## Fe2CoMn (P4/mmm)
DFT (PBEsol) results
remark: doubtful
formation energy: 0.02 eV/atom